Calculated properties

Formula & Space group & Method & Formation energy [eV atom⁻¹] \\
\hline
Co9Hf2Tb & R-3m & DFT-r2SCAN & -0.18 \\
GeO8Ti3 & Cmmm & HSEsol & -2.89 \\
Au2CeIn & Fm-3m & DFT-r2SCAN & -0.73 \\
Hf2Mn3Ta & P4/mmm & DFT-r2SCAN & -0.03 \\
Bi2Se6Te & C2/m & r²SCAN+D4 & -0.12 \\
AgMo2O8Tm & P4/nnc & DFT-HSE06 & -2.14 \\
Ta2PdSe6 & C2/m & r²SCAN+rVV10 & -0.79 \\
Zr2NiAl3 & R-3m & r²SCAN+rVV10 & -0.63 \\
LiRhBi2 & Cmcm & DFT-r2SCAN & -0.26 \\
Ca3Mg5Si8O24 & P1 & DFT-r2SCAN & -3.15 \\
LuGa7Al8As8P8 & P1 & r²SCANh & -0.62 \\
Cu8S12Si3Zr & P1 & B3LYP & -0.69 \\
Ca3O32P8SnV4 & Cm & DFT-HSE06 & -2.54 \\
LiAu3Ga3 & R3m & DFT-r2SCAN & -0.27 \\
AgBr6GdNa2 & C2 & r²SCAN+rVV10 & -1.63 \\
rubidium rhodizonate & C2/m & DFT-r2SCAN & -1.01 \\